Simulation summary

Within DFT (r2SCAN), Ga on Si's site next to P on Si's site in α-quartz SiO2 (P3221) is found to have an association energy for Ga_Si× + P_Si• ⇌ (Ga_Si–P_Si)• (isolated defects minus complex) of 0.58 eV and an association energy for Ga_Si′ + P_Si• ⇌ (Ga_Si–P_Si)× (isolated defects minus complex) of 1.41 eV. The Al_Mg–Hᵢ center in magnesium oxide (Fm-3m, cubic) was studied in hybrid DFT (HSE06), where its association energy for Al_Mg• + Hᵢ• ⇌ (Al_Mg–Hᵢ)•• (isolated defects minus complex) equals -0.32 eV and its association energy for Al_Mg• + Hᵢ′ ⇌ (Al_Mg–Hᵢ)× (isolated defects minus complex) equals 0.71 eV. Mg on Si's site next to O on N's site in β-Si3N4 (P63/m) was studied in hybrid DFT (HSE06), where its association energy for Mg_Si× + O_N• ⇌ (Mg_Si–O_N)• (isolated defects minus complex) equals 1.24 eV, its association energy for Mg_Si′ + O_N• ⇌ (Mg_Si–O_N)× (isolated defects minus complex) equals 1.75 eV and its association energy for Mg_Si′′ + O_N• ⇌ (Mg_Si–O_N)′ (isolated defects minus complex) equals 2.61 eV. Within hybrid DFT (HSE06), the Sr_Hf–Y_Hf center in HZO (Pc, monoclinic) (atomically ordered alloy) is found to have an association energy for Fermi energy at mid-gap (isolated defects minus complex) of -0.36 eV, an association energy for Fermi energy at the conduction band edge (isolated defects minus complex) of -0.36 eV and an association energy for neutral defects (isolated defects minus complex) of 0.44 eV. Within DFT (r2SCAN), the B_Ga–Mg_Ga center in wurtzite gallium nitride is found to have an association energy for B_Ga× + Mg_Ga′ ⇌ (B_Ga–Mg_Ga)′ (isolated defects minus complex) of 0.11 eV. The N_Te–V_Zn center in zinc telluride (F-43m, cubic) was studied in DFT (r2SCAN) (remark: N_Te–v_Zn can rearrange into a lower defect), where its association energy for N_Te′ + V_Zn× ⇌ (N_Te–V_Zn)′ (isolated defects minus complex) equals -0.13 eV, its association energy for N_Te′ + V_Zn′ ⇌ (N_Te–V_Zn)′′ (isolated defects minus complex) equals -0.28 eV and its association energy for N_Te′ + V_Zn′′ ⇌ (N_Te–V_Zn)′′′ (isolated defects minus complex) equals -1.13 eV. The Lu_Hf–Zr_Hf center in monoclinic hafnium oxide (P2₁/c, monoclinic) was studied in PBE0, where its association energy for Lu_Hf• + Zr_Hf× ⇌ (Lu_Hf–Zr_Hf)• (isolated defects minus complex) equals 0.01 eV, its association energy for Lu_Hf× + Zr_Hf× ⇌ (Lu_Hf–Zr_Hf)× (isolated defects minus complex) equals 0.00 eV and its association energy for Lu_Hf′ + Zr_Hf× ⇌ (Lu_Hf–Zr_Hf)′ (isolated defects minus complex) equals 0.02 eV. Within DFT (r2SCAN), In on Ga's site next to a vacancy of Ga in beta-Ga2O3 (C2/m) (remark: In_Ga–v_Ga can rearrange into a lower defect; v_Ga can rearrange into a lower defect) is found to have an association energy for In_Ga× + V_Ga× ⇌ (In_Ga–V_Ga)× (isolated defects minus complex) of 0.22 eV and an association energy for In_Ga× + V_Ga′ ⇌ (In_Ga–V_Ga)′ (isolated defects minus complex) of 0.21 eV. Within hybrid DFT (HSE06), the V_Ti–Hᵢ center in rutile (titanium dioxide) (remark: sensitive to the host's soft mode; the host may rearrange around v_Ti–H_i(0); the host may rearrange around v_Ti(0)) is found to have an association energy for neutral defects (isolated defects minus complex) of 2.29 eV. B on Be's site next to F on O's site in wurtzite BeO (P63mc) was studied in hybrid DFT (HSE06) (remark: B_Be–F_O can rearrange into a lower defect), where its association energy for B_Be• + F_O• ⇌ (B_Be–F_O)•• (isolated defects minus complex) equals -0.98 eV, its association energy for B_Be× + F_O• ⇌ (B_Be–F_O)• (isolated defects minus complex) equals 1.19 eV, its association energy for B_Be′ + F_O• ⇌ (B_Be–F_O)× (isolated defects minus complex) equals 1.77 eV, its association energy for B_Be′ + F_O× ⇌ (B_Be–F_O)′ (isolated defects minus complex) equals 2.32 eV and its association energy for B_Be′ + F_O′ ⇌ (B_Be–F_O)′′ (isolated defects minus complex) equals 2.00 eV. Within hybrid DFT (HSE06), the F_S–Se_S center in 2H-molybdenum disulfide (P6₃/mmc, hexagonal) is found to have an association energy for F_S• + Se_S× ⇌ (F_S–Se_S)• (isolated defects minus complex) of 0.01 eV. Sn on In's site next to W on In's site in bixbyite In2O3 (Ia-3) was studied in PBE0, where its association energy for Sn_In• + W_In••• ⇌ (Sn_In–W_In)•••• (isolated defects minus complex) equals -0.99 eV. Within PBE0, the Ga_Sn–In_Sn center in rutile tin dioxide (remark: the host may rearrange around Ga_Sn–In_Sn(0)) is found to have an association energy for Ga_Sn× + In_Sn× ⇌ (Ga_Sn–In_Sn)× (isolated defects minus complex) of 0.79 eV. P on Si's site next to a vacancy of Si in HfSiO4 (I41/amd) was studied in DFT (r2SCAN) (remark: P_Si–v_Si can rearrange into a lower defect; v_Si can rearrange into a lower defect), where its association energy for P_Si• + V_Si′ ⇌ (P_Si–V_Si)× (isolated defects minus complex) equals 0.34 eV. Within DFT (r2SCAN), Ga on Si's site next to P on Si's site in zinc-blende SiGe (F-43m) (an ordered alloy) (remark: Ga_Si–P_Si(0) can rearrange into a lower defect; P_Si(+1) can rearrange into a lower defect) is found to have an association energy for Ga_Si′ + P_Si• ⇌ (Ga_Si–P_Si)× (isolated defects minus complex) of 0.30 eV. Interstitial H next to interstitial H in cubic Y2O3 (Ia-3) was studied in DFT (r2SCAN), where its association energy for Hᵢ• + Hᵢ• ⇌ (Hᵢ–Hᵢ)•• (isolated defects minus complex) equals -0.24 eV, its association energy for Hᵢ′ + Hᵢ• ⇌ (Hᵢ–Hᵢ)× (isolated defects minus complex) equals 0.48 eV and its association energy for Hᵢ′ + Hᵢ′ ⇌ (Hᵢ–Hᵢ)′′ (isolated defects minus complex) equals -0.32 eV.